First-principles data

compound  symmetry  system  functional  quadrupole coupling eQVzz/h of ⁷³Ge [MHz]  net spin on the atom (in its Voronoi cell) [electrons]
alpha-quartz GeO2  P3121  V_O–V_O, charge -1, spin 1/2, about C2 symmetry, nucleus: Ge with 2 O at 1.83 Å, with the most spin  r2SCAN on HSE06 geometries  36.6  0.227